r2SCAN+rVV10 run on LaInGeSe4 (space group P21) finished: 44 component of the elastic stiffness tensor in Voigt notation = 12.8 GPa, 55 component of the elastic stiffness tensor in Voigt notation = 17.1 GPa, 66 component of the elastic stiffness tensor in Voigt notation = 12.7 GPa, 15 component of the elastic stiffness tensor in Voigt notation = -11.3 GPa, 25 component of the elastic stiffness tensor in Voigt notation = 1.8 GPa, 35 component of the elastic stiffness tensor in Voigt notation = 3.5 GPa
r2SCAN shifted to the HSE06 gap run on Ac2MnO2Se2 (space group P-4m2) finished: n(0) = 2.29, ε∞ = 5.25, refractive index n (λ = 589 nm) = 2.40, long-wavelength refractive-index anisotropy = 0.076, Δn(589 nm) = 0.109, reciprocal dispersive power = 14